Calculated properties

gallium nitride (GaN), Ca_{Ga} center, charge +1, spin 1, about Cs symmetry, nucleus: Ga with 4 N at 1.91 to 1.98 Å, 1.98 Å from the atom with the most spin, mean of 2 alike; PBEsol on HSE06 geometries; e²qQ/h for ⁶⁹Ga 15.0 MHz; net unpaired spin inside the atomic Voronoi polyhedron 0.000 electrons